| Formula | Space group | System | Method | Result |
|---|---|---|---|---|
| barium manganese phosphide (BaMn2P2) | I4/mmm | (101) facet, slab thickness = 3.6 Å | PBE | mean nearest-neighbor separation 2.430 Å; film thickness t from the outermost nuclear positions 2.413 Å; separation of the closest pair of atoms 2.245 Å |
| zirconium titanium silicide (ZrTiSi2) | P2_1/m | (100) facet, slab thickness = 5.1 Å | PBEsol | mean nearest-neighbor separation 2.578 Å; film thickness t from the outermost nuclear positions 3.634 Å; separation of the closest pair of atoms 2.550 Å |
| Zn4SSe2Te(11-20) surface | P3m1 | slab thickness = 4.1 Å | PBE | mean nearest-neighbor separation 2.378 Å; film thickness t from the outermost nuclear positions 2.916 Å; separation of the closest pair of atoms 2.271 Å |
| PtPd2Bi3 | R-3c | (11-20) surface, 3.7 Å film | PBEsol | mean nearest-neighbor separation 2.737 Å; film thickness t from the outermost nuclear positions 2.094 Å; separation of the closest pair of atoms 2.731 Å |
| scandium gallium oxide (ScGaO3) | C2/m | (100) facet, slab thickness = 12.7 Å | PBE | mean nearest-neighbor separation 1.905 Å; film thickness t from the outermost nuclear positions 10.51 Å; separation of the closest pair of atoms 1.842 Å |
| fully lithiated graphite (LiC6) | - | (10-10) facet, slab thickness = 14.9 Å | PBEsol | mean nearest-neighbor separation 1.522 Å; film thickness t from the outermost nuclear positions 13.56 Å; separation of the closest pair of atoms 1.291 Å |
| YInTeSe | R3m | (11-20) surface, 4.2 Å film | PBEsol | mean nearest-neighbor separation 2.834 Å; film thickness t from the outermost nuclear positions 2.563 Å; separation of the closest pair of atoms 2.686 Å |
| hexagonal NiSe | P63/mmc | (10-10) surface, 12.5 Å film | LDA | mean nearest-neighbor separation 2.408 Å; film thickness t from the outermost nuclear positions 11.34 Å; separation of the closest pair of atoms 2.391 Å |
| TiSSe | P3m1 | 2D slab, 3-layer slab | PBE+D3(BJ) | mean nearest-neighbor separation 2.451 Å; vertical height h between the lowest and highest atoms 14.55 Å; mean spacing of neighbouring layers 5.777 Å |
| delta-caesium lead triiodide(010) surface | - | slab thickness = 7.1 Å | PBEsol | mean nearest-neighbor separation 3.208 Å; film thickness t from the outermost nuclear positions 7.101 Å; separation of the closest pair of atoms 2.955 Å |
| LiBGeO4(100) surface | I-4 | slab thickness = 11.4 Å | PBE | mean nearest-neighbor separation 1.584 Å; film thickness t from the outermost nuclear positions 10.46 Å; separation of the closest pair of atoms 1.449 Å |
| rock-salt barium monotelluride(110) surface | - | slab thickness = 12.5 Å | PBE | mean nearest-neighbor separation 3.452 Å; film thickness t from the outermost nuclear positions 9.985 Å; separation of the closest pair of atoms 3.395 Å |
| Fe-Co compound Fe2Co | Fmmm | (010) facet, slab thickness = 7.9 Å | PBEsol | mean nearest-neighbor separation 2.389 Å; film thickness t from the outermost nuclear positions 5.981 Å; separation of the closest pair of atoms 2.339 Å |
| HfPtS2Se2 | Pm | 2D slab, 2-layer slab | rev-vdW-DF2 | mean nearest-neighbor separation 2.483 Å; vertical height h between the lowest and highest atoms 9.245 Å; mean spacing of neighbouring layers 5.955 Å |
| Li2PtGa | F-43m | (110) surface, 8.5 Å film | PBEsol | mean nearest-neighbor separation 2.546 Å; film thickness t from the outermost nuclear positions 7.180 Å; separation of the closest pair of atoms 2.488 Å |
| WMoS2Se2 | Pm | 2D slab, thickness 1 layer | r2SCAN+D3(BJ) | mean nearest-neighbor separation 2.446 Å; vertical height h between the lowest and highest atoms 3.361 Å; a 3.235 Å; b 5.603 Å |